{"compound": "AgCu2AsSe4", "space_group": "Pmn2_1, no. 31", "method": "HSE06", "calculated band gap [eV]": 0.40}
{"compound": "SrMgSe4", "space_group": "I222, no. 23", "method": "MACE-MPA-0 (machine-learned potential)", "lowest optical phonon at the zone centre (negative if imaginary) [cm⁻¹]": 58.52}
{"compound": "TiAl3-type Pd3In", "space_group": "I4/mmm", "system": "+2% biaxial strain in the (110) plane", "method": "PBEsol", "volume [Å³/atom]": 15.9}
{"compound": "CsHTe3", "space_group": "P2_1, no. 4", "method": "PBEsol", "transverse speed of sound in a polycrystal [km/s]": 0.848, "elastic Debye temperature [K]": 84.61}
{"compound": "Sr2Cu2GeSi", "space_group": "P4mm, no. 99", "method": "HSE06", "remark": "doubtful: it includes the strain energy of another functional's geometry", "formation energy [eV/atom]": -0.34}
{"compound": "Au2InAlS2Se2", "space_group": "C2, no. 5", "system": "-2% biaxial strain in the (010) plane", "method": "LMBJ", "calculated band gap [eV]": 2.21}
{"compound": "ZrMoW2N2", "space_group": "Amm2, no. 38", "method": "r²SCAN+SOC", "density of states within about 0.2 eV of the Fermi level [states/eV per atom]": 0.560}
{"compound": "Sr2ZnO2Cl2", "space_group": "I4/mmm, no. 139", "method": "r2SCAN", "volume [Å³/atom]": 18.0}